Q: What does HISS give for Si on C's site near the interface of SiO2 on the polar faces of 4H-SiC (model 3) (3.0 Å into the 4H-SiC from interface 2, the C face, (000-1), of 4H-SiC against SiO2, at a site bonded to 4 Si) (remark: one site in one model; the same calculation in HSE06 missed its lab check)?
A: The thermodynamic transition level ε(+1/0) relative to the 4H-SiC valence band maximum is 0.57 eV and the thermodynamic transition level ε(0/-1) relative to the 4H-SiC valence band maximum is 3.50 eV.